Computed values

| Crystal | Symmetry | System | Functional | Remark | Result |
|---|---|---|---|---|---|
| ClH2O2Tm | Pnma | at 300 K | r2SCAN+rVV10 | - | frequency at 90% cumulative lattice thermal conductivity for 100 nm grains 303 1/cm |
| Mg2Co3Sn | P63/mmc | - | r2SCAN+SOC | - | magnetocrystalline anisotropy constant 2.72 MJ/m³; E_MCA 0.52 meV per magnetic atom; anisotropy field 12 T; magnetic hardness parameter 3.19; upper limit of the energy product 67 kJ/m³ |
| Cu2GeHgS2Te2 | Fmm2 | free holes | HSE06+SOC | - | thermopower at 900 K for a doping level of 1e+18 cm⁻³ -98 μV K⁻¹; thermopower at 900 K for a doping level of 1e+19 cm⁻³ 268 μV K⁻¹; thermopower at 900 K for a doping level of 1e+20 cm⁻³ 293 μV K⁻¹; thermopower at 900 K for a doping level of 1e+21 cm⁻³ 140 μV K⁻¹ |
| B12H12K2 | Fm-3 | at 600 K | r2SCAN meta-GGA | - | 50% thermal conductivity accumulation frequency 45 1/cm |
| In6S7 | P2_1/m | free holes | HSE06+SOC | - | thermopower at 600 K for a doping level of 1e+21 cm⁻³ 33 μV K⁻¹ |
| BrGdHN | P6_3mc | - | r2SCAN+rVV10 | - | rms vibrational amplitude of gadolinium along a single axis at T = 0 K 0.035 Å; rms vibrational amplitude of nitrogen along a single axis at T = 0 K 0.059 Å; rms vibrational amplitude of hydrogen along a single axis at T = 0 K 0.147 Å; rms vibrational amplitude of bromine along a single axis at T = 0 K 0.046 Å |
| Ga2STe2 | Cc | - | r2SCAN+rVV10 | - | RMS atomic displacement (Ga, a axis, 298 K) 0.119 Å; rms displacement of Ga along the b axis at 298 K 0.119 Å; √⟨u_c²⟩ of Ga at 298 K 0.110 Å; RMS atomic displacement (Te, a axis, 298 K) 0.135 Å; rms displacement of Te along the b axis at 298 K 0.119 Å; √⟨u_c²⟩ of Te at 298 K 0.137 Å |
| Co2PdRhSe6 | R3 | - | r2SCAN+SOC | - | magnetocrystalline anisotropy constant 0.61 MJ/m³; E_MCA 0.35 meV per magnetic atom |
| Bi2O5Te | Aem2 | iron dopant on a tellurium site | r2SCAN+rVV10 with HSE06 band edges | - | (0/-) level relative to the valence band maximum 1.60 eV; (0/-) level's depth below the conduction band minimum 1.54 eV |
| AuBa3Pt | C2/m | 197Au Mössbauer spectroscopy | r2SCAN meta-GGA | - | quadrupolar splitting for Au -0.63 mm/s; principal EFG component Vzz at the Au site -5.91 ×10²¹ V/m²; asymmetry parameter η of the Au EFG tensor 0.02 |
| CePuPBr2 | P3m1 | - | r2SCAN+rVV10 | - | real part of the relative permittivity at 633 nm 3.8; imaginary part of the dielectric function at 633 nm 2.3 |
| ScNbFe2 | P4/mmm | - | r2SCAN meta-GGA | - | critical temperature for antiferromagnetic order 474 K; mean-field transition temperature TMF 542 K; Curie-Weiss temperature θCW 12 K; bandwidth of the spin-wave dispersion 294 meV; maximum magnon propagation speed 76 km s⁻¹; slowest spin-wave velocity vsw 55 km s⁻¹ |
| Cs3Np2O7 | P2_1/m | - | r2SCAN meta-GGA | - | cohesive energy Ec 5.33 eV atom⁻¹; calculated density 7.08 g/cc |
| rock-salt BaO | Fm-3m | La on Ba's site, in the growth that favours it most | r2SCAN with HSE06 band edges | further charges may be stable | formation energy for EF in the middle of the band gap -1.55 eV |
| FeNi5Pt2 | Pbam | - | r2SCAN meta-GGA | - | principal EFG component Vzz at the Pt site -0.66 ×10²¹ V/m²; asymmetry parameter η of the Pt EFG tensor 0.17 |
| Fe2Ir9Cu | P4/mmm | - | r2SCAN+SOC | - | magnetocrystalline anisotropy constant 4.36 MJ/m³; E_MCA 2.2 meV per magnetic atom |